{"compound": "hexagonal Na₃Sb", "space_group": "P6₃/mmc, hexagonal", "system": "(0001) slab, 19.1 Å thick film", "method": "r2SCAN", "surface energy [J/m2]": 0.30}